First-principles data

Sr2AuIn7 (#99), point defect B_i⁰, calculated in a cell of 30 atoms; r2SCAN+rVV10; electronic DOS in a window of about ±0.4 eV centered on the Fermi energy: 0.289 states/eV per atom
BaPt2Al2 (#139), point defect Pd_Pt, 25% Pd-doped; DFT (r2SCAN); electronic DOS in a window of about ±0.4 eV centered on the Fermi energy: 0.458 states/eV per atom